Formula, Space group, Case, Theory, Remark, Result
PbGe2Si7, R3m, -, DFT-HSE06, doubtful: it includes the strain energy of another functional's geometry, ΔEf 0.1 eV/atom
PdPtLa2P2, P-6m2, (0001)-plane biaxial strain: +1%, DFT-HSE06, without LO-TO splitting, highest phonon wavenumber at q = 0 (without LO–TO splitting) 265 1/cm
Ag2BaSiTe3Se, Cm, -, rev-vdW-DF2, -, V/N 31 Å³ per atom
In3Ga2P2As3, R3m, -, PBEsol0, -, theoretical lowest direct bandgap 1.379 eV
CsZn2BO3Cl2, R32, -0.5% biaxial strain in the (0001) plane, RS-DDH, -, theoretical lowest direct bandgap 8.097 eV
HfAg2LiNaS4, P-42m, (001)-plane biaxial strain: -2%, DSH, -, theoretical lowest direct bandgap 4.547 eV
ZnPS3, R-3, -, MACE-MPA-0+D3(BJ) (machine-learned potential), -, ΔEf -0.5 eV/atom
V3IrGeSi3, R3, -, PBEsol+DMFT, -, largest paramagnetic-state d-shell local moment at long times 0.283 μB; maximum short-time (τ = 0) d-shell moment 1.885 μB; quasiparticle mass enhancement 1.274